Simulation summary

Crystal  Symmetry  System  Theory  Remark  Result
Hf5W2  R-3m  -  PET-MAD-S 1.6 (machine-learned potential)  -  volume 19.9 Å³ per atom
Fe6AlGe  No. 187  ferromagnetic order  WC  -  magnetic moment 1.53 μB per atom
W5Si3  No. 140  3 GPa  PET-OMat-S (machine-learned potential)  -  volume 14.4 Å³ per atom
Zr3S2Se2Te2  P3m1  P3m1 order with 17% unlike pairs  LDA  doubtful: it includes the strain energy of another functional's geometry  energy relative to the P3m1 order with 33% unlike pairs 4.117 meV/atom
Sr4ZnCd  P4/nmm  -  PET-MAD-S 1.6 (machine-learned potential)  -  lowest optical phonon at the zone centre (negative if imaginary) 20.72 cm⁻¹
CdZn5S4Te2  No. 146  -  LDA  -  volume 21.9 Å³ per atom
YZnIn  No. 12  -  AM05  -  density of states within about 0.2 eV of the Fermi level 0.697 states/eV per atom
C18H8N4S2  C2/m  -  MACE-MPA-0 (machine-learned potential)  doubtful: it includes the strain energy of another functional's geometry  formation energy 0.01 eV per atom
UNiGa5  No. 123  -  LDA  not the ground state  magnetic moment 0.03 μB per atom
SnZrO3  No. 99  uniaxial [110] strain of +0.5%  MACE-MPA-0+D3(BJ) (machine-learned potential)  -  energy relative to the unstrained cell 0.143 meV/atom; uniaxial stress, positive in tension 0.621 GPa
NiCu6In  P-6m2  on the lattice of AuCu6In  r²SCAN  -  density of states within about 0.2 eV of the Fermi level 0.429 states/eV per atom
Fr4Mg2Se3O  No. 8  -  r²SCAN  -  electron effective mass 0.25 electron masses